Computed values

According to r2SCAN, cubic perovskite BaGeO3 has a formation energy of -2.3 eV per atom.